Simulation summary

CuInBrI3 (space group P1), Al substituting for In, 1 in 5 by r2SCAN+SOC (remark: doubtful: it includes the strain energy of another functional's geometry) → energy of substitution -0.72 eV
tricopper silicide (space group C2/m), In incorporated on the Si sublattice (InSi), 1/8 substitution by DFT-LDA (remark: doubtful: it includes the strain energy of another functional's geometry) → energy of substitution 0.37 eV
chromium aluminum carbide (space group R3m), Ti incorporated on the Cr sublattice (TiCr) (site 2 of 2), 1/14 substitution by r2SCAN+rVV10 → energy of substitution -1.40 eV
Mg₃SSe₂ (space group Cc), Cl incorporated on the S sublattice (ClS), 1/6 substitution by PET-MAD-S 1.6 (machine-learned potential) → energy of substitution 0.29 eV
Se₃Te₃TiZr₂ (space group Cm), Br incorporated on the Se sublattice (BrSe) (next to 3 Zr), 1/9 substitution by rVV10 → energy of substitution -0.43 eV
YSi2 (space group P6/mmm), Ag substituting for Y, 1 in 8 by rMS-RPBEl → energy of substitution 3.41 eV
NbWMn4 (space group F-43m), Zr substituting for W, 1 in 4 by HSE (remark: doubtful) → energy of substitution -2.32 eV
Ir₂Rh₇ (space group P3̄1m), Fe incorporated on the Ir sublattice (FeIr), 1/6 substitution by r²SCAN → energy of substitution -0.15 eV
CaCoGa₄ (space group P2₁/m), Ir incorporated on the Co sublattice (IrCo), 1/4 substitution by GAM (remark: doubtful: it includes the strain energy of another functional's geometry) → energy of substitution -0.38 eV
Ca₂Cu₄Ge₄Y (space group C2/m), Hf incorporated on the Ca sublattice (HfCa), 1/6 substitution by r²SCAN → energy of substitution -0.33 eV
rhombohedral graphite (carbon), substitutional Li impurity (LiC), 1/64 substitution by r²SCAN (remark: doubtful: it includes the strain energy of another functional's geometry) → energy of substitution 6.54 eV
Al₈CoHf₂ (space group Cmmm), Pb incorporated on the Al sublattice (PbAl) (site 1 of 3), 1/24 substitution by HSE → energy of substitution 1.97 eV
chalcopyrite zinc tin arsenide, Mg incorporated on the Sn sublattice (MgSn), 1/8 substitution by r²SCAN → energy of substitution 0.40 eV
TaRuRhGa (space group I-4m2), Ge substituting for Ga, 1 in 8 by PET-OMat-S (machine-learned potential) → energy of substitution 0.52 eV
titanium mononitride, Na incorporated on the Ti sublattice (NaTi), 1/27 substitution by HSE (remark: doubtful: it includes the strain energy of another functional's geometry) → energy of substitution 3.07 eV
AuGaZn₄ (space group P4/mmm), Ge incorporated on the Ga sublattice (GeGa), 1/4 substitution by SevenNet-0 (machine-learned potential) → energy of substitution 0.39 eV